A neutral germanium vacancy defect in cubic germanium nitride (Ge₃N₄) [I-43d, cubic] (28-atom supercell, N-rich conditions) was studied in SevenNet-l3i5+D3(BJ) (machine-learned potential), where its E_f equals 8.31 eV. A neutral Zn vacancy (next to 1 S and 3 Se) in Zn2SSe [R3m] (28-atom cell, from the pure elements) was studied in DFT-LDA (remark: doubtful: it includes the strain energy of another functional's geometry), where its E_f equals 3.57 eV. A neutral phosphorus vacancy defect in trigonal In₂GaPAs₂ [P3m1, trigonal] (24-atom simulation cell, with respect to the elemental phases) was studied in PET-OMat-S (machine-learned potential), where its E_f equals 2.25 eV. Neutral germanium on the selenium site (site 1 of 3) in monoclinic SnGe₃S₂Se₂ [Pm, monoclinic] (32-atom simulation cell, with respect to the elemental phases) was studied in rVV10, where its E_f equals 2.22 eV.